At the HSE level, Al substituting for Si (Al_Si) in α-quartz SiO2 (total magnetic moment 2 μB for q = +1 and 1 μB for q = 0) (remark: such values missed their lab check) shows an effective harmonic phonon energy of the q = +1 potential energy curve in the +1/0 configuration coordinate diagram of 27 meV, an E(q = 0, Req of q = +1) − E(q = 0, Req of q = 0) of 1.09 eV, a Huang–Rhys factor in charge state 0, starting from the geometry of charge state +1 of 23 and an effective harmonic phonon energy of the q = 0 potential energy curve in the +1/0 configuration coordinate diagram of 37 meV.
At the transition-state theory on CCSD(T)//PBE0-D3(BJ) level, the gas-phase reaction GeMe3(NEt2) → GeMe3(NHEt) + C2H4 (remark: not checked against measurements) shows a log10(k∞/s⁻¹) at 200 °C of -15.7, a log10(k∞/s⁻¹) at 300 °C of -10.7 and a log10(k∞/s⁻¹) at 400 °C of -7.1.
According to r2SCAN+SOC, Au1 Hf2 [No. 139] (structure optimized with r2SCAN) has a G/A (ballistic) across (001) of 0.271 ×10¹⁵ S/m², a G/A (ballistic) across (100) of 0.357 ×10¹⁵ S/m², a G/A (ballistic) across (110) of 0.382 ×10¹⁵ S/m², a G/A (ballistic) across (101) of 0.351 ×10¹⁵ S/m² and a G/A (ballistic) across (111) of 0.378 ×10¹⁵ S/m².
At the HSE level, a substitutional nitrogen impurity (N_O) in an amorphous oxide of In and Ga in the atomic ratio 1:2 (original O-site coordination: 1 Ga + 2 In at 1.78, 2.05 and 2.12 Å, respectively) (remark: a learned potential made the glass; not checked against measurements, and a related check on crystals missed; one site in one model) shows a ΔE_rxn of O vacancy filling (½N2 reference, charge 0 → -1, EF = EC, negative when favored) of 0.96 eV and a ΔE_rxn of O vacancy filling (½N2 reference, charge +2 → -1, EF = EC, negative when favored) of -0.62 eV.
At the r²SCAN level, an O atom (bonded to 1 In, 1 Ga and 2 Zn; to 2 In, 1 Ga and 1 Zn without the defect; 3.87 Å from the defect) at interstitial H (charge +1; as a hydroxyl; nearest metals Zn at 2.4 Å, Zn at 2.5 Å, Zn at 2.6 Å, Ga at 2.6 Å and In at 2.6 Å) in a-InGaZnO4 obtained at a quenching rate of 270 K ps⁻¹ (remark: such values missed their lab check; a learned potential made the glass; the sign means little, as η is near 1) shows a ¹⁷O C_Q of -2.61 MHz and an asymmetry parameter η of the electric field gradient tensor of 0.99.
According to LDA on r2SCAN+rVV10 geometries, a shorted capacitor of polar (Pca21) HfO2 (001) between SrO-ended SrVO3(001) electrodes (8 cation planes thick, cubic perovskite SrVO3 strained to fit the film, abrupt single-domain model, polarization counted from cubic fluorite) (remark: the same calculation in HSE06 missed its lab check; the electrode is strained by up to 7.2%; sensitive to spin) has a conduction-band offset from the electrode Fermi level (P away from the interface) of 1.75 eV, an electron SBH at the interface on the head side of the polarization vector of 2.24 eV, a Schottky barrier for holes ΦBp (P away from the contact) of 2.62 eV and a depth of the valence-band maximum below the electrode Fermi level (P toward the interface) of 2.12 eV.
According to r2SCAN+rVV10, an unsupported 5-cation-layer HfO2 (101) slab cleaved from the tetragonal P42/nmc phase (indices referred to a 3.6 × 3.6 × 5.2 Å cell, 4 O adsorbed as peroxide per 45 Å² surface cell on each side) (remark: not checked against measurements; the film left that phase as it relaxed, and what it became depends on the search) has a mean QTAIM charge of the cations in cation plane 1 from the surface with the higher vacuum level of 2.63 e, a mean QTAIM charge of the cations in cation plane 2 from the surface with the higher vacuum level of 2.67 e, a mean QTAIM charge of the cations in cation plane 3 from the surface with the higher vacuum level of 2.67 e, a mean QTAIM charge of the cations in cation plane 4 from the surface with the higher vacuum level of 2.66 e and a mean QTAIM charge of the cations in cation plane 5 from the surface with the higher vacuum level of 2.64 e.
According to PBE0-D3(BJ)//ωB97X-D3(BJ), the gas-phase reaction e + SiHCl2 → SiCl2 + H⁺ + 2e (remark: not checked against measurements) has a thermodynamic threshold energy at 0 K of 15.70 eV.
At the GGA-PBEsol level, the W2N (fcc metal with ordered N in half of its octahedral holes)(001) / fcc Rh(111) junction (written bottom/top, 5:15 surface unit cells matched, mismatch strain up to 1.5%, each crystal twisted by 4° from the previous one (close-packed rows)) (remark: the same calculation in r2SCAN missed its lab check; an idealized interface) shows an adhesion work Wa of Rh on underlying W2N of 4.29 J/m2.
According to PBE0-D3(BJ)//ωB97X-D3(BJ), the electron-attachment-induced cleavage of vapor-phase IrCl2(NH2) into neutral IrCl(NH2) and the atomic chlorine anion (remark: not checked against measurements; includes a large, rough spin-orbit shift; a ground state's spin is unsure) has a thermodynamic threshold energy at 0 K of -0.27 eV.
According to ωB97X-D3(BJ), gaseous LuMe3⁻ (doublet, anion of: trimethyllutetium) has a lutetium–carbon distance (centre to ligand) of 2.340 Å and a θ(C–Lu–C) of 106 deg.
At the r2SCAN+rVV10//rev-vdW-DF2 level, the reaction SiBrCH3* → SiCH3* + Br* on Si-terminated NbSi2(10-12) (remark: not checked against measurements) shows a reaction energy for separately adsorbed reactants and products of -0.97 eV.
According to r2SCAN + a Boltzmann-Landauer line model, a polycrystalline C11b MoSi2 interconnect line with a 1 nm nonconducting liner (trench twice as deep as wide, 295 K, diffuse walls, grain length three times the conductor's width) (remark: not checked against measurements; some of the line model's inputs missed their lab checks; the grain boundaries' resistance may depend on the cell; the grain boundaries' resistance may not be converged) has a R/L at 12 nm trench width of 7000 Ω/μm.
At the rev-vdW-DF2 level, the reaction CH3CH2OH* → CH3CHOH* + H* on Mo(110) precovered with 5.3 Br per nm² (1.12 nm² cell) (remark: the barrier may be too high, as the path starts above the reactants' lowest state; the layer rearranges into a higher form than its reference, and a lower one may exist) shows a C–H distance in the transition state, breaking bond of 1.51 Å, an abs(ν_imag) at the TS, rigid slab of 996 1/cm, a net QTAIM charge on the adsorbate in the transition state of -0.34 e and a ZPVE correction to the forward barrier height of -0.17 eV.
According to r²SCAN, H trapped at a vacancy of Ru in Ru1 Si1 [No. 221] (1 Ru and 4 Si around the hydrogen atom) has a minimum H-Ru distance of 1.64 Å, a minimum H-Si distance of 2.10 Å and a distance from H to the nearest ideal Ru lattice site (vacant) of 1.22 Å.
According to r2SCAN+rVV10, a C atom (bonded to H and 2 O) of intact adsorbed HCOOH on (0001) face of ruthenium with 25% of its hcp hollows filled by oxygen in a 2×2 superstructure (at a coverage of 0.99/nm²) has a r(C-H) of 1.09 Å, a shortest C–O bond length of 1.23 Å, a max. C-O bond distance of 1.29 Å and a z − z(top heavy atom of the adsorbate-free surface) of 2.0 Å.
According to rev-vdW-DF2, pyridine/Cu(111), clean surface (adsorbed without dissociation, 1.14/nm²) (remark: the same calculation in r2SCAN+rVV10 missed its lab check) has an adsorption energy (negative if bound) of -0.80 eV.
According to r2SCAN+rVV10, Hf-doped layered hexagonal Al0.67Sc0.33N with charge-compensating cation vacancies (Hf on 6.25%, vacancies on 2.08% of cation sites), layers held flat (no applied stress, one SQS realization with cell contents Al28Sc16Hf3N48) has an effective coordination number around Al of 4.5, a mean bond length around Al of 1.978 Å, an effective coordination number around Sc of 4.8, a mean bond length around Sc of 2.111 Å, an effective coordination number around Hf of 4.7 and a mean bond length around Hf of 2.094 Å.
According to r2SCAN on r2SCAN+rVV10 geometries, intact adsorbed HCHO on non-crystalline Al2O3 carrying 7.2 OH per nm² of surface (at a coverage of 0.90/nm²) (remark: one small patch, and a learned potential made the glass; the surface is metastable, as it has a lower form; at best metastable, as a reacted form is lower) has a vacuum-level shift upon adsorption (vs. the adsorbate-free surface) of -0.55 eV.
At the HSE06 on r2SCAN geometries level, B on C's site at the C core of the basal 30° Shockley partial in C1 Si1 [No. 186] (4H polytype, Burgers vector 1/3⟨1-100⟩, line along ⟨11-20⟩, glide plane (0001), core structure: glide set, with its core atoms paired along the line, one defect per 12.3 Å of line) (remark: the same calculation in r2SCAN missed its lab check in Si) shows a binding energy to the dislocation (positive = attractive) at a Fermi level 0.46 eV above the VBM of 1.89 eV and a binding energy to the dislocation (positive = attractive) at a Fermi level 2.39 eV above the VBM of 0.88 eV.
At the ωB97X-D3(BJ) level, the insertion reaction GeCl4 + SiH2 → GeCl3SiH2Cl in the gas phase shows a reaction entropy ΔSr (298 K, 1 bar) of -133.9 J/(mol K) and a ZPE contribution to the enthalpy of reaction of 16.5 kJ mol⁻¹.
At the optB88-vdW//rev-vdW-DF2 level, monoclinic Nb6C5 [No. 12] (remark: not checked against measurements) shows a Gibbs formation energy at 200 °C, harmonic phonons of -0.655 eV per atom, a Gibbs formation energy at 300 °C, harmonic phonons of -0.651 eV per atom and a Gibbs formation energy at 400 °C, harmonic phonons of -0.647 eV per atom.
According to r²SCAN, an O atom (bonded to 2 In and 1 Ga; 2.82 Å from the defect) at an O vacancy holding two H (charge +2; as one H on metal and a hydroxyl; the missing O was bonded to 3 In; nearest metals In at 1.8 Å, In at 2.3 Å, In at 2.3 Å, In at 3.2 Å and In at 3.6 Å) in amorphous In-Ga-Zn oxide (In:Ga:Zn = 10:1:1) (remark: such values missed their lab check; a learned potential made the glass) has a ¹⁷O C_Q of 3.28 MHz and an asymmetry parameter η of the electric field gradient tensor of 0.79.
At the r2SCAN+rVV10 level, polar orthorhombic (Pca2_1) ZrO2, Y on 6.25% of cation sites, Ce on 3.12% of cation sites, compensating O vacancies on 1.56% of O sites (zero stress, single Zr29Y2CeO63 SQS cell, homogeneous polarization switching with polar and spacer layers interchanged) (remark: this method missed its lab check; real films switch at far lower fields) shows a homogeneous-switching coercive field from the path's steepest slope, forward of 7.1 MV/cm and an Ec (intrinsic, max. path slope, backward) of 4.6 MV/cm.